First-principles data

| Formula | Space group | Case | Theory | Result | experiment |
|---|---|---|---|---|---|
| cubic Mg2Sn | - | - | vdW-DF-C09 | lowest optical phonon at the zone centre (negative if imaginary) 193.4 cm⁻¹ | - |
| TiTaRu2 | P4/mmm, no. 123 | - | PET-MAD-S 1.6 (machine-learned potential) | lowest optical phonon at the zone centre (negative if imaginary) 125.9 cm⁻¹ | - |
| TaSiC2 | P3m1 | - | PET-OMat-S (machine-learned potential) | lowest optical phonon at the zone centre (negative if imaginary) 35.12 cm⁻¹ | - |
| α-HgS | - | ε_biax = -2.25% in the (10-10) plane, all other strains zero | PBE+D3(BJ) | lowest optical phonon at the zone centre (negative if imaginary) 35.99 cm⁻¹ | - |
| MgTaNbO6 | P42nm | +1.5% biaxial strain in the (001) plane | GGA-PBEsol | lowest optical phonon at the zone centre (negative if imaginary) -43.78 cm⁻¹; mean electronic relative permittivity 5.531; long-wavelength refractive index (mean over directions) 2.352; birefringence (extraordinary less ordinary index) 0.098 | - |
| IrSi2 | Fm-3m, no. 225 | under uniaxial strain of +1.2% in the [001] direction | r²SCAN | lowest optical phonon at the zone centre (negative if imaginary) 270.8 cm⁻¹ | - |
| AlN | - | - | revPBE | lowest optical phonon at the zone centre (negative if imaginary) 236.7 cm⁻¹; mean electronic relative permittivity 4.555; long-wavelength refractive index (mean over directions) 2.134; birefringence (extraordinary less ordinary index) 0.051 | electronic permittivity 4.6, refractive index 2.15 (wurtzite, 300 K, infrared) |
| Cs4I3Br | Im-3m, no. 229 | at 6 GPa | GGA-PBE | lowest optical phonon at the zone centre (negative if imaginary) 38.23 cm⁻¹; mean electronic relative permittivity 3.863; long-wavelength refractive index (mean over directions) 1.966; birefringence (extraordinary less ordinary index) 0.000 | - |
| Ti2CN | P4/mmm, no. 123 | - | GFN1-xTB (tight binding) | lowest optical phonon at the zone centre (negative if imaginary) 225.8 cm⁻¹ | - |
| K2WO4 | C2/m, no. 12 | +1.6% biaxial strain parallel to (001) | GGA-PBEsol | lowest optical phonon at the zone centre (negative if imaginary) 30.27 cm⁻¹ | - |
| NiCu2Al | F-43m | at 3 GPa | PET-MAD-S 1.6 (machine-learned potential) | lowest optical phonon at the zone centre (negative if imaginary) 183.8 cm⁻¹ | - |
| Cr2Tl | I4/mmm, no. 139 | -3% biaxial strain parallel to (001) | PET-MAD-S 1.6 (machine-learned potential) | lowest optical phonon at the zone centre (negative if imaginary) 60.04 cm⁻¹ | - |
| Au2CuSn3 | C2/m, no. 12 | - | BLYP | lowest optical phonon at the zone centre (negative if imaginary) 31.84 cm⁻¹ | - |
| PbLi2Sn | Fm-3m, no. 225 | - | LDA | lowest optical phonon at the zone centre (negative if imaginary) 16.70 cm⁻¹ | - |
| Fe3Pt2Co3 | P-4m2, no. 115 | - | PET-OMat-S (machine-learned potential) | lowest optical phonon at the zone centre (negative if imaginary) 89.19 cm⁻¹ | - |
| Li6O2ClBr | P4/mmm | +3.6% uniaxial strain along [001] | PBEsol+D3(BJ) | lowest optical phonon at the zone centre (negative if imaginary) 121.2 cm⁻¹ | - |
| GeBi2Te4 | - | 2D slab, +4% in-plane biaxial strain | GGA-PBEsol | lowest optical phonon at the zone centre (negative if imaginary) 29.18 cm⁻¹ | - |
| Mg3Al2N4 | C2/c, no. 15 | -1.5% biaxial strain parallel to (010) | GGA-PBEsol | lowest optical phonon at the zone centre (negative if imaginary) 174.5 cm⁻¹; mean electronic relative permittivity 4.896; long-wavelength refractive index (mean over directions) 2.213 | - |
| NiSi | Pmmn, no. 59 | - | GGA-PBE | lowest optical phonon at the zone centre (negative if imaginary) 174.0 cm⁻¹ | - |
| Zr2V3W4Mo | Cmm2, no. 35 | - | MACE-MPA-0 (machine-learned potential) | lowest optical phonon at the zone centre (negative if imaginary) 28.10 cm⁻¹ | - |
| ZrTe2 | - | 2D slab, -0.75% in-plane biaxial strain | GGA-PBEsol | lowest optical phonon at the zone centre (negative if imaginary) 97.20 cm⁻¹ | - |
| Al2NP | R3m | +1% uniaxial strain along [11-20] | PBE+D3 | lowest optical phonon at the zone centre (negative if imaginary) 153.7 cm⁻¹ | - |
| Sc2Zr2O7 | Fd-3m, no. 227 | - | GGA-PBEsol | lowest optical phonon at the zone centre (negative if imaginary) -140.9 cm⁻¹ | - |
| V2CP | P4/mmm, no. 123 | - | PET-MAD-S 1.6 (machine-learned potential) | lowest optical phonon at the zone centre (negative if imaginary) -187.3 cm⁻¹ | - |